Within DFT (PBEsol), ordered BaTe0.25Se0.75 (#166) is found to have a C13 of 28.52 GPa, a C33 of 56.85 GPa, a C44 of 30.33 GPa, a polycrystalline Poisson's ratio ν (Hill average) of 0.263, a polycrystalline longitudinal sound velocity of 3.585 km s⁻¹ and a transverse sound velocity vt of the polycrystalline aggregate of 2.033 km s⁻¹. Ga5Al3TeSe7 (#156) was studied in HSE06+D3(BJ), where its C13 equals 12.73 GPa, its C33 equals 45.81 GPa, its C44 equals 12.59 GPa and its polycrystalline Poisson's ratio ν (Hill average) equals 0.241. PtNiAl2 (#119) was studied in DFT (PBEsol), where its C13 equals 120.4 GPa, its C33 equals 285.9 GPa, its C44 equals 66.19 GPa, its direction-averaged Drude plasma frequency equals 5.528 eV, its intraband plasma energy for polarisation parallel to the basal plane equals 6.110 eV and its unscreened plasma frequency along c equals 4.125 eV. Within DFT (PBEsol), magnesium germanium nitride (#122) is found to have a C13 of 135.5 GPa, a C33 of 176.1 GPa, a C44 of 134.7 GPa, a polycrystalline Poisson's ratio ν (Hill average) of 0.283, a polycrystalline longitudinal sound velocity of 7.692 km s⁻¹ and a transverse sound velocity vt of the polycrystalline aggregate of 4.230 km s⁻¹. Within BEEF-vdW, HfPtPdAu (#119) is found to have a C13 of 139.2 GPa, a C33 of 256.7 GPa, a C44 of 90.44 GPa, a polycrystalline Poisson's ratio ν (Hill average) of 0.320, a polycrystalline longitudinal sound velocity of 4.050 km s⁻¹ and a transverse sound velocity vt of the polycrystalline aggregate of 2.085 km s⁻¹. In3Ga2Al2N7 (#119) was studied in DFT (PBEsol), where its C13 equals 137.0 GPa, its C33 equals 224.0 GPa, its C44 equals 107.1 GPa, its polycrystalline Poisson's ratio ν (Hill average) equals 0.297, its empirically estimated Vickers hardness equals 11.83 GPa and its polycrystalline longitudinal sound velocity equals 6.758 km s⁻¹. Within DFT (PBEsol), CrCo5 (#189) (remark: doubtful) is found to have a C13 of 126.2 GPa, a C33 of 511.9 GPa, a C44 of 128.3 GPa, a maximum site-projected spin moment of 1.178 Bohr magnetons, a polycrystalline Poisson's ratio ν (Hill average) of 0.258 and a polycrystalline longitudinal sound velocity of 6.798 km s⁻¹. NbW (#129) was studied in DFT (r2SCAN), where its C13 equals 162.0 GPa, its C33 equals 369.2 GPa, its C44 equals 78.10 GPa, its polycrystalline Poisson's ratio ν (Hill average) equals 0.331, its polycrystalline longitudinal sound velocity equals 5.145 km s⁻¹ and its transverse sound velocity vt of the polycrystalline aggregate equals 2.589 km s⁻¹.